Computed values

With r2SCAN, we obtain for Cs2Zn(N3)4 (space group Pca21) a Cs 5p electron count per atom (filled states) of 6.0, an occupied Cs 5p band center relative to the valence band maximum of -6.77 eV, a Zn 3d electron count per atom (filled states) of 9.9, an occupied Zn 3d band center relative to the valence band maximum of -4.99 eV, a N 2p electron count per atom (filled states) of 3.3 and an occupied N 2p band center relative to the valence band maximum of -4.17 eV.

With r2SCAN, we obtain for Sr3In2Ga2 (space group C2/m) an In 5s electron count per atom (filled states) of 1.4, a mean energy of the filled indium 5s states measured from the Fermi level of -5.17 eV, an In 5p electron count per atom (filled states) of 2.7, a mean energy of the filled indium 5p states measured from the Fermi level of -1.36 eV, a Ga 4s electron count per atom (filled states) of 1.2 and a mean energy of the filled gallium 4s states measured from the Fermi level of -6.41 eV.